Simulation summary

Al6P2As3Sb (space group Cm) was studied in PBE, where its directionally averaged hole effective mass (harmonic mean) equals 0.292 m₀.